Relaxed structures from a DFT study of AlH(CH3)Cl adsorbed on Al-terminated Ni2Al3(10-11)

They can include metastable forms and reference structures, such as a clean host or a free molecule. Learned potentials proposed many of the starting structures, and made any amorphous part.

A slab (Al61CClH4Ni30), relaxed in rev-vdW-DF2 with the first 50 atoms held:
97
Lattice="11.7163 0 0 -5.5533 10.3166 0 0 0 27.5" pbc="T T F"
Al 5.361 1.13 6
Al 1.908 3.193 6
Al -1.546 5.256 6
Al 6.716 7.32 6
Al 3.262 9.383 6
Al 2.685 0.572 6.108
Al 8.154 1.882 6.054
Al -0.769 2.635 6.108
Al 4.7 3.946 6.054
Al 7.493 4.698 6.108
Al 1.246 6.009 6.054
Al 4.039 6.762 6.108
Al -2.208 8.072 6.054
Al 0.585 8.825 6.108
Al 6.055 10.136 6.054
Ni 9.837 0.777 7.418
Ni 6.383 2.841 7.418
Ni 2.929 4.904 7.418
Ni -0.524 6.967 7.418
Ni -3.978 9.031 7.418
Ni 7.162 0.221 7.528
Ni 3.708 2.284 7.528
Ni 0.254 4.348 7.528
Ni -3.2 6.411 7.528
Ni 5.063 8.474 7.528
Al 2.598 0.427 8.839
Al -0.856 2.49 8.839
Al 7.407 4.553 8.839
Al 3.953 6.617 8.839
Al 0.499 8.68 8.839
Al 5.391 1.179 8.892
Al 8.184 1.932 8.946
Al 1.937 3.243 8.892
Al 4.73 3.995 8.946
Al -1.517 5.306 8.892
Al 1.276 6.059 8.946
Al 6.746 7.369 8.892
Al -2.178 8.122 8.946
Al 3.292 9.433 8.892
Al 6.085 10.185 8.946
Ni 7.074 0.074 10.257
Ni 3.62 2.138 10.257
Ni 0.166 4.201 10.257
Ni -3.287 6.264 10.257
Ni 4.975 8.328 10.257
Ni 0.945 1.582 10.366
Ni 9.207 3.645 10.366
Ni 5.753 5.708 10.366
Ni 2.299 7.771 10.366
Ni -1.155 9.835 10.366
Al 8.103 1.798 11.631
Al 4.637 3.87 11.638
Al -2.243 7.981 11.638
Al 6.005 10.05 11.631
Al 2.603 0.438 11.7
Al -0.833 2.527 11.729
Al 7.415 4.564 11.7
Al 1.181 5.9 11.684
Al 3.962 6.619 11.696
Al 0.497 8.689 11.696
Al 3.313 9.469 11.747
Al 5.413 1.222 11.766
Al 1.969 3.269 11.812
Al -1.509 5.346 11.814
Al 6.772 7.409 11.766
Ni 2.204 7.612 13.143
Ni 9.864 0.821 13.21
Ni 0.814 1.404 13.189
Ni 9.115 3.446 13.191
Ni 5.662 5.517 13.2
Ni -1.279 9.664 13.2
Ni 6.413 2.936 13.267
Ni 2.952 5.013 13.266
Ni -0.439 7.038 13.267
Ni -3.909 9.102 13.267
Al 2.699 0.683 14.446
Al 7.97 1.597 14.391
Al 4.487 3.679 14.402
Al 7.584 4.763 14.446
Al 4.094 6.828 14.441
Al -2.341 7.758 14.402
Al 0.618 8.904 14.441
Al 5.891 9.838 14.391
Al 5.328 1.128 14.464
Al 6.731 7.289 14.464
Al 3.247 9.358 14.453
Al -0.856 2.488 14.567
Al 1.819 3.236 14.561
Al -1.468 5.199 14.566
Al 1.218 5.961 14.649
H -0.867 2.473 16.236
Al 0.079 4.054 16.501
Cl 1.511 6.453 16.824
C 0.051 3.942 18.468
H -0.476 3.037 18.802
H 1.078 3.919 18.86
H -0.451 4.823 18.892

A slab (Al61CClH4Ni30), relaxed in rev-vdW-DF2 with the first 50 atoms held:
97
Lattice="11.7163 0 0 -5.5533 10.3166 0 0 0 27.5" pbc="T T F"
Al 5.361 1.13 6
Al 1.908 3.193 6
Al -1.546 5.256 6
Al 6.716 7.32 6
Al 3.262 9.383 6
Al 2.685 0.572 6.108
Al 8.154 1.882 6.054
Al -0.769 2.635 6.108
Al 4.7 3.946 6.054
Al 7.493 4.698 6.108
Al 1.246 6.009 6.054
Al 4.039 6.762 6.108
Al -2.208 8.072 6.054
Al 0.585 8.825 6.108
Al 6.055 10.136 6.054
Ni 9.837 0.777 7.418
Ni 6.383 2.841 7.418
Ni 2.929 4.904 7.418
Ni -0.524 6.967 7.418
Ni -3.978 9.031 7.418
Ni 7.162 0.221 7.528
Ni 3.708 2.284 7.528
Ni 0.254 4.348 7.528
Ni -3.2 6.411 7.528
Ni 5.063 8.474 7.528
Al 2.598 0.427 8.839
Al -0.856 2.49 8.839
Al 7.407 4.553 8.839
Al 3.953 6.617 8.839
Al 0.499 8.68 8.839
Al 5.391 1.179 8.892
Al 8.184 1.932 8.946
Al 1.937 3.243 8.892
Al 4.73 3.995 8.946
Al -1.517 5.306 8.892
Al 1.276 6.059 8.946
Al 6.746 7.369 8.892
Al -2.178 8.122 8.946
Al 3.292 9.433 8.892
Al 6.085 10.185 8.946
Ni 7.074 0.074 10.257
Ni 3.62 2.138 10.257
Ni 0.166 4.201 10.257
Ni -3.287 6.264 10.257
Ni 4.975 8.328 10.257
Ni 0.945 1.582 10.366
Ni 9.207 3.645 10.366
Ni 5.753 5.708 10.366
Ni 2.299 7.771 10.366
Ni -1.155 9.835 10.366
Al 1.215 5.924 11.643
Al -2.258 7.988 11.637
Al 5.994 10.067 11.643
Al 2.617 0.463 11.719
Al 5.427 1.231 11.723
Al 8.091 1.797 11.684
Al -0.848 2.513 11.718
Al 4.651 3.844 11.689
Al 7.433 4.59 11.747
Al 3.966 6.64 11.72
Al 0.518 8.707 11.713
Al 1.959 3.29 11.771
Al -1.474 5.346 11.755
Al 6.762 7.425 11.75
Al 3.32 9.476 11.77
Ni 0.841 1.399 13.194
Ni 6.434 2.925 13.242
Ni 9.11 3.469 13.201
Ni 5.65 5.546 13.163
Ni 2.185 7.591 13.202
Ni -1.279 9.636 13.185
Ni 9.846 0.892 13.315
Ni 3.03 4.96 13.312
Ni -0.449 7.054 13.259
Ni -3.941 9.133 13.25
Al 5.324 1.146 14.366
Al -1.536 5.244 14.444
Al 1.102 5.698 14.405
Al 6.69 7.323 14.435
Al -2.395 7.762 14.393
Al 5.864 9.871 14.409
Al 2.714 0.592 14.492
Al -0.689 2.725 14.459
Al 2.006 3.128 14.463
Al 4.08 6.85 14.469
Al 0.606 8.912 14.469
Al 3.191 9.413 14.461
Al 8.009 1.76 14.626
Al 7.537 4.773 14.551
Al 4.706 3.821 14.667
H 5.027 3.869 16.376
Al 6.741 4.16 16.878
Cl 7.79 2.036 16.995
C 6.583 4.774 18.735
H 6.025 5.721 18.78
H 7.577 4.947 19.177
H 6.054 4.04 19.362

A slab (Al61CClH4Ni30), relaxed in rev-vdW-DF2 with the first 50 atoms held:
97
Lattice="11.7163 0 0 -5.5533 10.3166 0 0 0 27.5" pbc="T T F"
Al 5.361 1.13 6
Al 1.908 3.193 6
Al -1.546 5.256 6
Al 6.716 7.32 6
Al 3.262 9.383 6
Al 2.685 0.572 6.108
Al 8.154 1.882 6.054
Al -0.769 2.635 6.108
Al 4.7 3.946 6.054
Al 7.493 4.698 6.108
Al 1.246 6.009 6.054
Al 4.039 6.762 6.108
Al -2.208 8.072 6.054
Al 0.585 8.825 6.108
Al 6.055 10.136 6.054
Ni 9.837 0.777 7.418
Ni 6.383 2.841 7.418
Ni 2.929 4.904 7.418
Ni -0.524 6.967 7.418
Ni -3.978 9.031 7.418
Ni 7.162 0.221 7.528
Ni 3.708 2.284 7.528
Ni 0.254 4.348 7.528
Ni -3.2 6.411 7.528
Ni 5.063 8.474 7.528
Al 2.598 0.427 8.839
Al -0.856 2.49 8.839
Al 7.407 4.553 8.839
Al 3.953 6.617 8.839
Al 0.499 8.68 8.839
Al 5.391 1.179 8.892
Al 8.184 1.932 8.946
Al 1.937 3.243 8.892
Al 4.73 3.995 8.946
Al -1.517 5.306 8.892
Al 1.276 6.059 8.946
Al 6.746 7.369 8.892
Al -2.178 8.122 8.946
Al 3.292 9.433 8.892
Al 6.085 10.185 8.946
Ni 7.074 0.074 10.257
Ni 3.62 2.138 10.257
Ni 0.166 4.201 10.257
Ni -3.287 6.264 10.257
Ni 4.975 8.328 10.257
Ni 0.945 1.582 10.366
Ni 9.207 3.645 10.366
Ni 5.753 5.708 10.366
Ni 2.299 7.771 10.366
Ni -1.155 9.835 10.366
Al 8.104 1.794 11.622
Al 4.66 3.864 11.634
Al 1.195 5.926 11.643
Al -2.258 7.991 11.64
Al 6.001 10.06 11.631
Al 2.598 0.448 11.709
Al -0.83 2.522 11.733
Al 7.425 4.593 11.739
Al 3.971 6.624 11.708
Al 0.51 8.699 11.71
Al 5.41 1.214 11.767
Al 1.977 3.28 11.761
Al -1.494 5.352 11.779
Al 6.757 7.423 11.764
Al 3.315 9.464 11.76
Ni 9.878 0.834 13.225
Ni 6.418 2.906 13.239
Ni 9.099 3.456 13.162
Ni -0.472 7.057 13.244
Ni 2.202 7.589 13.191
Ni -3.924 9.118 13.247
Ni -1.271 9.66 13.197
Ni 0.795 1.383 13.256
Ni 2.974 4.991 13.255
Ni 5.651 5.482 13.256
Al 2.728 0.686 14.447
Al 7.992 1.605 14.374
Al 1.782 3.228 14.444
Al 4.475 3.604 14.389
Al 1.106 5.791 14.44
Al 4.116 6.851 14.448
Al -2.351 7.815 14.426
Al 5.857 9.778 14.383
Al 5.368 1.091 14.474
Al -1.505 5.245 14.493
Al 6.789 7.241 14.453
Al 0.607 8.86 14.473
Al 3.224 9.371 14.466
Al -0.856 2.594 14.586
Al 7.513 4.621 14.587
H 7.63 4.267 16.29
Al -2.413 4.64 16.797
Cl 10.152 2.416 16.892
C -2.572 5.276 18.646
H -3.117 6.232 18.683
H -1.579 5.436 19.093
H 8.602 4.551 19.271

A slab (Al61CClH4Ni30), relaxed in rev-vdW-DF2 with the first 50 atoms held:
97
Lattice="11.7163 0 0 -5.5533 10.3166 0 0 0 27.5" pbc="T T F"
Al 5.361 1.13 6
Al 1.908 3.193 6
Al -1.546 5.256 6
Al 6.716 7.32 6
Al 3.262 9.383 6
Al 2.685 0.572 6.108
Al 8.154 1.882 6.054
Al -0.769 2.635 6.108
Al 4.7 3.946 6.054
Al 7.493 4.698 6.108
Al 1.246 6.009 6.054
Al 4.039 6.762 6.108
Al -2.208 8.072 6.054
Al 0.585 8.825 6.108
Al 6.055 10.136 6.054
Ni 9.837 0.777 7.418
Ni 6.383 2.841 7.418
Ni 2.929 4.904 7.418
Ni -0.524 6.967 7.418
Ni -3.978 9.031 7.418
Ni 7.162 0.221 7.528
Ni 3.708 2.284 7.528
Ni 0.254 4.348 7.528
Ni -3.2 6.411 7.528
Ni 5.063 8.474 7.528
Al 2.598 0.427 8.839
Al -0.856 2.49 8.839
Al 7.407 4.553 8.839
Al 3.953 6.617 8.839
Al 0.499 8.68 8.839
Al 5.391 1.179 8.892
Al 8.184 1.932 8.946
Al 1.937 3.243 8.892
Al 4.73 3.995 8.946
Al -1.517 5.306 8.892
Al 1.276 6.059 8.946
Al 6.746 7.369 8.892
Al -2.178 8.122 8.946
Al 3.292 9.433 8.892
Al 6.085 10.185 8.946
Ni 7.074 0.074 10.257
Ni 3.62 2.138 10.257
Ni 0.166 4.201 10.257
Ni -3.287 6.264 10.257
Ni 4.975 8.328 10.257
Ni 0.945 1.582 10.366
Ni 9.207 3.645 10.366
Ni 5.753 5.708 10.366
Ni 2.299 7.771 10.366
Ni -1.155 9.835 10.366
Al 8.093 1.816 11.641
Al 4.638 3.882 11.645
Al -2.232 7.987 11.647
Al 6.019 10.043 11.649
Al 2.627 0.444 11.716
Al -0.838 2.526 11.709
Al 1.971 3.281 11.741
Al 7.41 4.582 11.714
Al 1.192 5.915 11.661
Al 0.514 8.71 11.735
Al 3.325 9.506 11.7
Al 5.405 1.237 11.76
Al -1.498 5.35 11.766
Al 3.99 6.687 11.787
Al 6.799 7.405 11.755
Ni 9.905 0.879 13.23
Ni 0.843 1.395 13.181
Ni 9.082 3.449 13.207
Ni 2.957 4.979 13.221
Ni 5.624 5.539 13.238
Ni 2.178 7.581 13.182
Ni 6.431 2.938 13.266
Ni -0.458 7.033 13.285
Ni -3.914 9.114 13.257
Ni -1.248 9.626 13.267
Al 3.34 9.324 14.339
Al 5.364 1.116 14.447
Al 7.977 1.544 14.401
Al 1.889 3.181 14.416
Al 4.521 3.684 14.42
Al 7.546 4.815 14.446
Al 6.614 7.358 14.441
Al -2.405 7.734 14.404
Al 5.925 9.917 14.441
Al 2.731 0.645 14.464
Al -0.724 2.7 14.466
Al -1.528 5.211 14.455
Al 1.134 5.773 14.555
Al 0.644 8.832 14.569
Al 3.974 6.695 14.707
H 1.255 5.814 16.266
Al 2.563 6.791 16.895
Cl 0.988 8.584 16.916
C 2.791 6.361 18.797
H 3.328 5.407 18.916
H 1.823 6.28 19.315
H 3.383 7.138 19.304

A slab (Al61CClH4Ni30), relaxed in rev-vdW-DF2 with the first 50 atoms held:
97
Lattice="11.7163 0 0 -5.5533 10.3166 0 0 0 27.5" pbc="T T F"
Al 5.361 1.13 6
Al 1.908 3.193 6
Al -1.546 5.256 6
Al 6.716 7.32 6
Al 3.262 9.383 6
Al 2.685 0.572 6.108
Al 8.154 1.882 6.054
Al -0.769 2.635 6.108
Al 4.7 3.946 6.054
Al 7.493 4.698 6.108
Al 1.246 6.009 6.054
Al 4.039 6.762 6.108
Al -2.208 8.072 6.054
Al 0.585 8.825 6.108
Al 6.055 10.136 6.054
Ni 9.837 0.777 7.418
Ni 6.383 2.841 7.418
Ni 2.929 4.904 7.418
Ni -0.524 6.967 7.418
Ni -3.978 9.031 7.418
Ni 7.162 0.221 7.528
Ni 3.708 2.284 7.528
Ni 0.254 4.348 7.528
Ni -3.2 6.411 7.528
Ni 5.063 8.474 7.528
Al 2.598 0.427 8.839
Al -0.856 2.49 8.839
Al 7.407 4.553 8.839
Al 3.953 6.617 8.839
Al 0.499 8.68 8.839
Al 5.391 1.179 8.892
Al 8.184 1.932 8.946
Al 1.937 3.243 8.892
Al 4.73 3.995 8.946
Al -1.517 5.306 8.892
Al 1.276 6.059 8.946
Al 6.746 7.369 8.892
Al -2.178 8.122 8.946
Al 3.292 9.433 8.892
Al 6.085 10.185 8.946
Ni 7.074 0.074 10.257
Ni 3.62 2.138 10.257
Ni 0.166 4.201 10.257
Ni -3.287 6.264 10.257
Ni 4.975 8.328 10.257
Ni 0.945 1.582 10.366
Ni 9.207 3.645 10.366
Ni 5.753 5.708 10.366
Ni 2.299 7.771 10.366
Ni -1.155 9.835 10.366
Al 8.102 1.801 11.639
Al 1.2 5.925 11.647
Al -2.263 7.987 11.629
Al 6.01 10.05 11.648
Al -0.846 2.506 11.709
Al 4.643 3.851 11.671
Al 7.417 4.564 11.698
Al 3.954 6.63 11.709
Al 0.509 8.701 11.701
Al 2.632 0.482 11.757
Al 5.431 1.217 11.755
Al 1.959 3.298 11.764
Al -1.493 5.347 11.773
Al 6.764 7.4 11.762
Al 3.318 9.475 11.769
Ni 0.858 1.409 13.214
Ni 9.104 3.455 13.195
Ni 5.651 5.54 13.177
Ni 2.18 7.617 13.186
Ni -3.948 9.079 13.23
Ni -1.276 9.647 13.161
Ni 9.875 0.863 13.273
Ni 6.415 2.943 13.261
Ni 2.996 4.967 13.294
Ni -0.464 7.053 13.262
Al 5.229 1.172 14.441
Al 7.929 1.586 14.397
Al 7.559 4.783 14.437
Al 1.111 5.752 14.414
Al -2.373 7.78 14.403
Al 0.608 8.95 14.445
Al 5.902 9.886 14.432
Al -0.726 2.691 14.455
Al 1.942 3.156 14.515
Al -1.519 5.222 14.478
Al 4.056 6.828 14.457
Al 6.686 7.305 14.466
Al 3.248 9.368 14.473
Al 2.65 0.441 14.584
Al 4.651 3.841 14.582
H 2.007 3.058 16.269
Al 3.315 1.977 16.66
Cl 4.758 3.866 16.938
C 3.177 1.312 18.504
H 2.371 0.567 18.59
H 4.117 0.827 18.809
H 2.974 2.132 19.21
